Simulation summary

BeSiB (space group F-43m) / SevenNet-l3i5 (machine-learned potential) / enthalpy of formation: 0.06 eV atom⁻¹
HfZrTiN3 (space group P-6m2) / PET-MAD-S 1.6 (machine-learned potential) / enthalpy of formation: -1.90 eV atom⁻¹